monoclinic K₃Cu₃Nb₂Se₈ (potassium copper niobium selenide) (#15) was studied in HSE06, where its theoretical bandgap energy equals 2.42 eV.
hexagonal PtZn₂Ge (platinum zinc germanide) (#194) was studied in r2SCAN, where its theoretical bandgap energy equals 0.00 eV.
rhombohedral Sc₆VO₁₂ (scandium vanadium oxide) (#148) was studied in HSE06, where its theoretical bandgap energy equals 0.00 eV.
Within HSE06, SrF2 (Pnma) is found to have a theoretical bandgap energy of 9.42 eV.
monoclinic CeNp₅P₆ (cerium neptunium phosphide) (#12) was studied in HSE06, where its theoretical bandgap energy equals 0.00 eV.
Rb2MgBrCl3 (Immm) was studied in HSE06, where its theoretical bandgap energy equals 5.79 eV.
Cu2MnO5 (P-1) was studied in HSE06, where its theoretical bandgap energy equals 1.32 eV.
monoclinic RbSrTiBr₆ (rubidium strontium titanium bromide) (#9) was studied in HSE06, where its theoretical bandgap energy equals 2.63 eV.
Within HSE06, tetragonal Y₂MgSe₃ (yttrium magnesium selenide) (#139) is found to have a theoretical bandgap energy of 0.00 eV.
Within HSE06, Na4Y3ScO8 (R-3m) is found to have a theoretical bandgap energy of 5.87 eV.
trigonal Cs₃Ag₂InF₉ (cesium silver indium fluoride) (#164) was studied in HSE06, where its theoretical bandgap energy equals 0.00 eV.
monoclinic K₃Na₂ReO₆ (potassium sodium rhenium oxide) (#12) was studied in HSE06, where its theoretical bandgap energy equals 3.68 eV.
orthorhombic Sc₃AlTe₆ (scandium aluminum telluride) (#36) was studied in HSE06, where its theoretical bandgap energy equals 1.37 eV.
Tl3GaCr2Te6 (C2/m) was studied in HSE06, where its theoretical bandgap energy equals 0.00 eV.
CsLaSnI6 (P312) was studied in HSE06, where its theoretical bandgap energy equals 3.43 eV.
ScPSe2S2 (P-1) was studied in HSE06, where its theoretical bandgap energy equals 1.97 eV.
Within HSE06, monoclinic La₄N₂S₃ (#12) is found to have a theoretical bandgap energy of 2.17 eV.
ScWMoO6 (P-31c) was studied in HSE06, where its theoretical bandgap energy equals 2.12 eV.
Bi2CuUS6 (R3) was studied in HSE06, where its theoretical bandgap energy equals 1.93 eV.
Within HSE06, CsAgPmCl5 (C2/c) (remark: 4f levels left out) is found to have a theoretical bandgap energy of 4.69 eV.
Within r2SCAN, tetragonal ScRh₄B₄ (scandium rhodium boride) (#137) is found to have a theoretical bandgap energy of 0.00 eV.
Within HSE06, orthorhombic BaAl₂Te₄ (barium aluminum telluride) (#66) is found to have a theoretical bandgap energy of 2.30 eV.
Within r2SCAN, cubic Sc-Zr-Ni-Ir compound ScZrNiIr (#216) is found to have a theoretical bandgap energy of 0.00 eV.
Within r2SCAN+U, Rb2Mn(SeO4)2·6H2O (P21/c) is found to have a theoretical bandgap energy of 3.01 eV.